With r2SCAN, we obtain for CdMnC2O6 [R-3] a net magnetic moment of 0.00 μB/atom.

With PBEsol, we obtain for LiAgS2 [Pnnm] (remark: without LO-TO splitting) a highest zone-center phonon frequency of 327 cm-1.